First-principles data

Task: estimate the DFT (r2SCAN) result for GaAu₄Y (No. 65).
Answer: bulk modulus 125 GPa